DFT results

phonons alone in r2SCAN, at 300 K gives chromium technetium carbide (Cr3Tc2C4) (R3m) an electron λ_mfp (300 K, r2SCAN, any SOC correction applied) of 6.3 nm and a ρ_ph(300 K) of 20.32 μΩ-cm.
the Boltzmann equation for a metal (on r2SCAN's electron-phonon coupling, with PBEsol's spin-orbit correction) gives intermetallic HfCoAl2 (Cmcm) an electron λ_mfp (300 K, r2SCAN, any SOC correction applied) of 6.4 nm, a ρ_ph(300 K) from r2SCAN with any SOC correction of 27.96 μΩ-cm, a ρ(300 K) for 8 nm × 8 nm wire (r2SCAN, SOC-corrected where applicable) of 25.4 μΩ-cm, an electron momentum relaxation time at 300 K (Drude model) of 11.8 fs, a resistivity along the most resistive direction divided by that along the least resistive (r²SCAN, any spin-orbit correction included) of 2.91 and a phonon-limited resistivity at 300 K along the most conductive direction (r2SCAN, with any spin-orbit correction) of 17.42 μΩ-cm.
phonons alone in r2SCAN, at 300 K gives V3SiC2 (P6_3/mmc) an electron λ_mfp (300 K, r2SCAN, any SOC correction applied) of 2.9 nm and a ρ_ph(300 K) of 40.38 μΩ-cm.
the Boltzmann equation for a metal (on r2SCAN's electron-phonon coupling, with PBEsol's spin-orbit correction) predicts that intermetallic Mg2HfZr2 (I4/mmm) has an electron λ_mfp (300 K, r2SCAN, any SOC correction applied) of 6.9 nm, a ρ_ph(300 K) from r2SCAN with any SOC correction of 29.61 μΩ-cm, a ρ(300 K) for 8 nm × 8 nm wire (r2SCAN, SOC-corrected where applicable) of 36.1 μΩ-cm, a r2SCAN Drude scattering time τ of electrons at 300 K, including any SOC correction of 11.8 fs, a maximum-to-minimum directional resistivity ratio of 2.14 and an electrical resistivity due to phonon scattering at 300 K along the least resistive direction of 24.35 μΩ-cm.
the Boltzmann equation for a metal (on r2SCAN's electron-phonon coupling, with PBEsol's spin-orbit correction) predicts that Sc2AsTe (R-3m) has an electron λ_mfp (300 K, r2SCAN, any SOC correction applied) of 7.7 nm, a ρ_ph(300 K) of 24.43 μΩ-cm, a ρ(300 K) for 8 nm × 8 nm wire (r2SCAN, SOC-corrected where applicable) of 36.8 μΩ-cm, a r2SCAN Drude scattering time τ of electrons at 300 K, including any SOC correction of 14.3 fs, a resistivity along the most resistive direction divided by that along the least resistive (r²SCAN, any spin-orbit correction included) of 2.39 and a phonon-limited resistivity at 300 K along the most conductive direction (r2SCAN, with any spin-orbit correction) of 19.70 μΩ-cm.
phonons alone in r2SCAN, at 300 K gives Sc4GaGe3O4 (P-42m) an electron λ_mfp (300 K, r2SCAN, any SOC correction applied) of 7.9 nm and a ρ_ph(300 K) from r2SCAN with any SOC correction of 19.41 μΩ-cm.
phonons alone in r2SCAN, at 300 K gives intermetallic Ca2Cu (Pnma) an electron λ_mfp (300 K, r2SCAN, any SOC correction applied) of 13.1 nm and a ρ_ph(300 K) of 16.70 μΩ-cm.
the Boltzmann equation for a metal (on r2SCAN's electron-phonon coupling, with PBEsol's spin-orbit correction) gives scandium tantalum nitride (Sc4TaN5) (Immm) an electron λ_mfp (300 K, r2SCAN, any SOC correction applied) of 5.1 nm, a ρ_ph(300 K) of 48.06 μΩ-cm, a ρ(300 K) for 8 nm × 8 nm wire (r2SCAN, SOC-corrected where applicable) of 37.7 μΩ-cm, a r2SCAN Drude scattering time τ of electrons at 300 K, including any SOC correction of 5.1 fs, a resistivity along the most resistive direction divided by that along the least resistive (r²SCAN, any spin-orbit correction included) of 3.72 and a phonon-limited resistivity at 300 K along the most conductive direction (r2SCAN, with any spin-orbit correction) of 30.86 μΩ-cm.